Na2CdGe2Se6 in Cc / vdW-DF2 / E_f: -0.61 eV/atom
red bronze KMo3O9 / HSEsol / E_f: -2.01 eV/atom
marcasite-type OsP2 in Pnnm / r2SCAN-L / E_f: -0.52 eV/atom; vs experimental value: formation enthalpy -31.5 kcal/mol (298 K)
BaV2O6·H2O in P212121 / HSE06 / E_f: -2.31 eV/atom